DFT results

According to DFT-r2SCAN, VMn2AlO6 in R3 (remark: not the ground state; doubtful: it includes the strain energy of another functional's geometry) has an enthalpy of formation of -2.5 eV per atom.

At the RPBE level, the (010) surface of Cd2ZnTe3 in Imm2 (13.5 Å film) shows a surface energy σ of 0.2 J m-2.

According to DFT (LDA), the (010) face of CoFe2 in Cmmm (11.8 Å thick film) has a WF of 5.2 eV.

According to DFT-r2SCAN, Zr2CO in P4/mmm (remark: doubtful: it includes the strain energy of another functional's geometry) has an enthalpy of formation of -1.9 eV per atom.

According to PET-OMAD-S (machine-learned potential), a neutral vacant Be site (Va_{Be}) (10-fold site) in Be12Ti in C2/m (supercell size: 26 atoms, chemical potential limit: Be-rich) has an E_f of 1.6 eV.

According to BLYP, a Cr-on-Ni substitution (Cr_{Ni}) in rutile NiF2 (1/8 substitution) (remark: not the ground state; doubtful: it includes the strain energy of another functional's geometry) has a substitution energy E_sub of -2.4 eV.

At the r²SCAN+rVV10 level, the (001) face of NiCu4 in C2/m (16.3 Å thick film) shows a near-Fermi-level density of states (DOS, window half-width ≈ 0.2 eV) of 0.453 states/eV per atom.

According to optB88-vdW, the (110) face of 3C-SiC (6.2 Å thick hydrogen-passivated film) has a surface formation energy with respect to the bulk and H2 molecules of 0.014 J m-2.